Simulation summary

diamond cubic Si (Fd-3m), interstitial Y, in its lowest form at each charge; r²SCAN (remark: the spin is unsure); relaxation volume (charge +1, Fermi level at the valence band top): 23.7 Å³; relaxation volume (charge +1, Fermi level at the conduction band bottom): 20.9 Å³; slope of the formation energy with tensile biaxial strain in the (001) plane (charge +1, Fermi level at the valence band top): -182 meV/%; slope of the formation energy with tensile strain under uniaxial stress along [110] (charge +1, Fermi level at the valence band top, minimum over orientations): -94 meV/%; slope of the formation energy with tensile strain under uniaxial stress along [110] (charge +1, Fermi level at the valence band top, maximum over orientations): -76 meV/%
3C-SiC (F-43m), B on C's site, in its lowest form at each charge; r²SCAN (remark: the spin is unsure; not checked against measurements); relaxation volume (charge +1, Fermi level at the valence band top): 4.8 Å³; relaxation volume (charge +1, Fermi level at the conduction band bottom): 4.3 Å³; slope of the formation energy with tensile biaxial strain in the (001) plane (charge +1, Fermi level at the valence band top): -91 meV/%; slope of the formation energy with tensile strain under uniaxial stress along [110] (charge +1, Fermi level at the valence band top, minimum over orientations): -75 meV/%; slope of the formation energy with tensile strain under uniaxial stress along [110] (charge +1, Fermi level at the valence band top, maximum over orientations): -22 meV/%
monoclinic HfO2 (P21/c), La on Hf's site, in its lowest form at each charge; HSE06 (remark: not checked against measurements); relaxation volume (charge 0): 14.0 Å³
C54 TiSi$_{2}$ (Fddd), substitutional antimony on the silicon site (Sb$_{\mathrm{Si}}$); PBEsol (remark: not checked against measurements); relaxation volume: 9.4 Å³; slope of the formation energy with tensile biaxial strain in the (001) plane: -155 meV/%; slope of the formation energy with tensile strain under uniaxial stress along [100]: -72 meV/%